DFT results

Within DD-PBE0 on HSE06 geometries, the La–W complex (La_Hf–W_Hf) in m-hafnium oxide (charge +2, spin 1/2, about C1 symmetry, nucleus: Hf with 7 O at 2.00 to 2.57 Å, 2.19 Å from the atom with the most spin) is found to have a ∫(ρ↑ − ρ↓) dV over the atom's Voronoi cell of -0.014 electrons.
Within r²SCAN on HSE06 geometries, the N–Si complex (N_C–Si_C) in 4H-silicon carbide (4H polytype, charge 0, spin 1/2, on the hexagonal site of C and the quasi-cubic site of C, about Cs symmetry, nucleus: Si with 3 C at 1.87 to 1.90 Å and 1 N at 1.88 Å, 2.78 Å from the atom with the most spin) (remark: this charge is never the stable one) is found to have a ∫(ρ↑ − ρ↓) dV over the atom's Voronoi cell of 0.095 electrons.
Within DD-PBE0 on HSE06 geometries, La on Zr's site next to a vacancy of O in monoclinic ZrO2 (P21/c) (charge +2, spin 1/2, on the O site with 3 Zr at a mean 2.09 Å, about C1 symmetry, nucleus: La with 7 O at 2.24 to 3.00 Å, part of the defect, 3.29 Å from the atom with the most spin) is found to have a ∫(ρ↑ − ρ↓) dV over the atom's Voronoi cell of -0.003 electrons.
Within PBEsol on HSE06 geometries, Hf on La's site next to interstitial O in hexagonal La2O3 (P-3m1) (charge 0, spin 1/2, about Cs symmetry, nucleus: La with 8 O at 2.38 to 2.97 Å, 2.97 Å from the atom with the most spin, mean of 2 alike) (remark: this charge is never the stable one) is found to have a ∫(ρ↑ − ρ↓) dV over the atom's Voronoi cell of -0.007 electrons.